Simulation summary

Q: What does optB88-vdW//rev-vdW-DF2 give for CH2CH2OH adsorbed on Ru(0001) precovered with 1.3 hfac per nm² (1.59 nm² cell, hfac: hexafluoroacetylacetonate) (remark: the same calculation in rev-vdW-DF2 missed its lab check on clean surfaces)?
A: The ΔEf (vs. CH4(g), H2O(g), H2(g)) is 0.76 eV.

Task: estimate the rev-vdW-DF2//r²SCAN+rVV10 result for initially bare Si(111), with adatoms and rest atoms (2×2), after adsorbing 11.7 Br per nm² (1.53 nm² cell) (remark: a rebuilt layer, which a real surface needn't reach; r2SCAN+rVV10 missed its lab check on level shifts; this coverage is unstable against its neighbours, or a lower structure was missed).
Answer: vacuum level offset between the modified and unmodified surfaces (modified minus unmodified), referenced to the bulk-like region of the slab 0.73 eV

Task: estimate the LAK with a full core hole on r²SCAN geometries result for an O atom (neighbours Ga at 1.86 Å (which has 4 O), Ga at 1.89 Å (5 O), Ga at 1.92 Å (4 O)) in Ga2O3 (amorphous) (pristine structure from quench run 7, 1 eV line broadening, absolute energy scale set by the measured peak of ZnO) (remark: such values missed their lab check; a learned potential made the glass).
Answer: oxygen K-edge photoabsorption onset (defined by σ reaching 0.25 Mb) 532.95 eV, spectral centroid Ec of the oxygen K-edge absorption in the range 528 to 548 eV 538.59 eV, energy position of peak 1 of 2 in the O K-edge X-ray absorption near-edge structure 534.4 eV and photon energy of O K-edge absorption peak 2 of 2 541.0 eV

Q: What does PBEsol ΔSCF on r²SCAN geometries give for the Sc–F complex (Sc_Si–F_i) in 4H-silicon carbide [No. 186] (4H polytype, charge 0, on the C site with 4 Si at 1.89 Å and the Si site with 4 C at 1.88 to 1.89 Å, atom: C with 1 F at 1.43 Å and 3 Si at 1.87 Å, 1.4 Å from the defect) (remark: such values missed their lab check)?
A: The C 1s BE shift referenced to the same crystallographic site in the pristine host is 2.08 eV and the C 1s BE shift referenced to the mean over C sites in the pristine host is 2.10 eV.

Q: What does BEEF-vdW on rev-vdW-DF2 geometries give for an ordered monolayer of the alkyne C6H10 (R-C≡CH → RCC* + ½ H2, R = butyl) on clean Ir(111) (3.93 molecules per square nanometre, with 1 in the computational cell) (remark: not checked against measurements)?
A: The work function of the unfunctionalized surface is 5.72 eV.

Q: What does r²SCAN on HSE06 geometries give for the N–Li complex (N_O–Li_i) in zinc oxide (ZnO) (charge +1, spin 1/2, about Cs symmetry, nucleus: Zn with 3 O at 1.97 to 2.00 Å and 1 N at 1.98 Å, 1.98 Å from the atom with the most spin) (remark: the isotropic part lacks core polarization)?
A: The ⁶⁷Zn isotropic hyperfine interaction A_iso is -12.4 MHz and the axial hyperfine parameter b(⁶⁷Zn) (where A∥ = a + 2b) is 4.43 MHz.

Q: What does HISS + transition-state theory with r²SCAN prefactors give for H interstitial in amorphous In-W-O (In:W = 5:1) (165-atom supercell, sample 1) (remark: a learned potential made the glass; the activation energy is too high, to judge by measurements on In-Ga-Zn oxides)?
A: The log D (base 10, D in cm²/s) at 100 °C with EF pinned at the CBM and trapping in the -1 charge state is -20.1, the log D (base 10, D in cm²/s) at 200 °C with EF pinned at the CBM and trapping in the -1 charge state is -16.3, the log D (base 10, D in cm²/s) at 300 °C with EF pinned at the CBM and trapping in the -1 charge state is -13.8 and the log D (base 10, D in cm²/s) at 400 °C with EF pinned at the CBM and trapping in the -1 charge state is -12.0.

Task: estimate the harmonic transition-state theory on rev-vdW-DF2 result for the decomposition of HCOOH* to COOH* + H* over Rh(111) in the presence of coadsorbed cyclopentadienyl (Cp) at 1.9 nm⁻² (1.57 nm² surface supercell) (remark: this method missed its lab check on clean surfaces' barriers; an adsorbed state may be short-lived).
Answer: log10(kf/s⁻¹) at 200 °C 8.7, log10(kf/s⁻¹) at 300 °C 9.4 and log10(kf/s⁻¹) at 400 °C 9.9

Task: estimate the PBEsol on HSE06 geometries result for the Sn–Zr complex (Sn_Si–Zr_Si) in α-quartz silica (charge +1, spin 1/2, about C1 symmetry, nucleus: Si with 4 O at 1.60 to 1.61 Å, 3.38 Å from the atom with the most spin) (remark: the isotropic part lacks core polarization).
Answer: A_iso(²⁹Si) 2.03 MHz and A_dip(²⁹Si) (A∥ = A_iso + 2A_dip) -0.34 MHz

Q: What does r²SCAN give for an O atom (neighbours Ga at 1.84 Å (which has 4 O), Ga at 1.89 Å (4 O), Zn at 2.03 Å (4 O)) in a-GaZnO (Ga:Zn = 1:1) (undefected host, quenched structure no. 8) (remark: not checked against measurements; a learned potential made the glass)?
A: The initial-state O 1s core-level shift (CLS) from the mean O binding energy in the defect-free film is 0.20 eV.

Q: What does r²SCAN on HSE06 geometries give for the Si–Zr complex (Si_Y–Zr_Y) in cubic yttrium oxide [No. 206] (charge +1, spin 1/2, on the Y site with 6 O at a mean 2.28 Å and the Y site with 6 O at a mean 2.28 Å, about C1 symmetry, nucleus: Zr with 6 O at 2.05 to 2.76 Å, part of the defect and with the most spin) (remark: not checked against measurements; this charge is never the stable one)?
A: The quadrupolar coupling constant of ⁹¹Zr is -52.4 MHz.

Task: estimate the PBEsol result for interstitial F at the coincidence interface of B20 CoSi(001) with TiN(001) (area per solute 0.77 nm², supercell with 4:9 surface cells, rotation angle 0°, in-plane strains in TiN of -2.4% and -2.4%) (remark: the same calculation in r2SCAN missed its lab check; an idealized interface, with no sites tried inside the TiN; the interface was relaxed in a higher electronic state).
Answer: ΔW_sep per solute atom (Rice-Wang), solute on the TiN fracture surface, negative for embrittlement -2.37 eV

Task: estimate the CCSD(T)//ωB97X-D3(BJ) result for the gas-phase insertion SnCl4 + SiHCl → Sn(SiHCl2)Cl3.
Answer: enthalpy change from reactants to products at 298 K -229.3 kJ/mol

Task: estimate the r²SCAN+rVV10//rev-vdW-DF2 result for the decomposition of adsorbed SiH3CH3 to adsorbed SiH2CH3 and adsorbed H on silicon-terminated C54 TiSi2(111) with 5.9 preadsorbed iodine atoms per square nanometer (1.36 nm² surface supercell) (remark: the same calculation in rev-vdW-DF2 missed its lab check on clean surfaces' barriers; the surface itself rearranges; the layer has a lower arrangement that the search missed; the layer rearranges into a higher form than its reference, and a lower one may exist).
Answer: reverse reaction barrier with respect to separately adsorbed products 0.83 eV

Q: What does r²SCAN+rVV10 give for a single W adatom on Ge-substituted Cu(111) (Ge in 1/4 of the top layer) (remark: not checked against measurements; the adatom is metastable, as it's lower once it enters or rearranges the surface; functionals disagree on its spin; the added element's arrangement is assumed)?
A: The adatom migration barrier for hopping in the most favourable direction is 0.089 eV and the adatom–substrate atom exchange barrier is 0.151 eV.

Q: What does optB88-vdW//rev-vdW-DF2 give for the reaction Al(CH3)(Cp)* → Al(CH3)* + (Cp)* on Al/Ru-terminated RuAl(110) (remark: this method puts whole depositions too far uphill; an adsorbate's ring lies on the surface, and has nearly left its metal)?
A: The ΔE_rxn (species adsorbed separately) is -0.35 eV.

Task: estimate the r²SCAN result for the Σ9 (221)[1-10] symmetric tilt grain boundary in fcc Au (pulled along its normal at 0 K with the lateral lattice held, 76-site bicrystal 5.8 Å across at its narrowest with boundaries 13 Å apart, 450 eV cutoff).
Answer: ½(σxx + σyy) at peak σzz, z along the loading normal, tension positive 9.3 GPa and tangential stress on the boundary plane at the peak normal stress 0.0 GPa

Q: What does r²SCAN on r²SCAN+rVV10 geometries give for a Si atom (bonded to 3 Cl and Si; one of 2 alike) of intact adsorbed Si2Cl6 on pristine anatase TiO2(101) (adsorbate coverage of 0.86 per nm²) (remark: at best metastable, as a reacted form is lower)?
A: The Si Bader charge (ground state) is 2.17 e, the Bader atomic charge q(Si) in the core-hole final state, hole charge counted is 1.41 e and the ΔN_Bader of the adsorbate (core-hole state minus ground state, overestimates charge transfer) is 0.10.

Q: What does DD-PBE0 on HSE06 geometries give for the Hf–Mg complex (Hf_Si–Mg_Si) in beta-silicon nitride [No. 176] (charge -1, spin 1/2, about Cs symmetry, nucleus: N with 1 Si at 1.69 Å, 1 Hf at 1.98 Å and 1 Mg at 2.01 Å, with the most spin)?
A: The ¹⁴N Fermi contact hyperfine constant is 17.8 MHz, the axial part b of the ¹⁴N hyperfine interaction (A∥ = a_iso + 2b) is 34.8 MHz, the ¹⁴N nuclear quadrupole coupling constant is 5.74 MHz and the spin density integrated over the atom's Voronoi cell is 0.742 electrons.

Task: estimate the r²SCAN+rVV10 result for polar Pca2₁ Hf0.5Zr0.5O2 containing Ba on 3.12% of cation sites together with compensating O-site vacancies on 1.56% of O sites (epitaxially strained to the (111) plane of the polar phase at -3% biaxial strain, in its own lowest-energy orientation, single Zr16Hf15BaO63 SQS) (remark: not checked against measurements).
Answer: shortest pseudocubic lattice parameter 4.991 Å, bpc (apc ≤ bpc ≤ cpc) 5.034 Å and longest edge of the pseudocubic cell 5.202 Å

Q: What does r²SCAN give for a Zn atom (bonded to 4 O and 1 H; to 5 O without the defect; 2.15 Å from the defect) at an O vacancy holding one H (charge +1; as H on metal; the missing O was bonded to 1 In and 3 Zn; nearest metals Zn at 1.7 Å, Zn at 2.0 Å, Zn at 2.3 Å, In at 2.8 Å and In at 3.1 Å) in amorphous In-Zn oxide (In:Zn = 1:2) (remark: not checked against measurements; a learned potential made the glass; includes a lasting rearrangement of the glass; without the cell's charged background, about 0.2 eV higher per unit of positive charge; with the core hole its sign may differ)?
A: The initial-state Zn 1s core-level shift (CLS) from the mean Zn binding energy in the defect-free film is 0.45 eV and the initial-state Zn 1s core-level binding energy shift relative to the same atom in the defect-free structure is 0.25 eV.

Task: estimate the HSE06 on r²SCAN geometries result for an O atom (bonded to 1 Ga and 3 Zn; 2.92 Å from the defect) at an O vacancy holding one H (charge -1; as H on metal; the missing O was bonded to 2 Ga and 1 Zn; nearest metals Zn at 1.8 Å, Ga at 1.9 Å, Ga at 2.1 Å, Zn at 2.7 Å and Ga at 3.4 Å) in a-GaZnO (Ga:Zn = 1:2) (remark: such values missed their lab check; a learned potential made the glass; metals trap two of the electrons, and in HSE06 such forms are almost never as stable as charge +1).
Answer: ¹⁷O C_Q -1.59 MHz

Task: estimate the r²SCAN result for interstitial O at the Σ5 (310)[001] symmetric tilt grain boundary in rock-salt TiN (most stable site, one solute atom per 0.57 nm²).
Answer: shortest O–Ti interatomic distance involving the solute 1.88 Å, shortest O–N interatomic distance involving the solute 2.22 Å, O solute charge from Bader analysis -1.25 e and Voronoi volume of the O solute 9.8 Å³

Q: What does r²SCAN give for B on Ga's site next to interstitial Be in wurtzite GaN [P63mc] (charge 0, C1 but nearly Cs symmetry, atom: the defect's B, with 3 N and 1 Be as neighbours)?
A: The highest local vibrational mode (LVM) frequency with only this atom allowed to move is 974 cm-1, the single-atom vibrational frequency along the axis of intermediate stiffness with all other atoms frozen is 830 cm-1 and the ν̃_E (softest axis, all other atoms fixed) is 628 cm-1.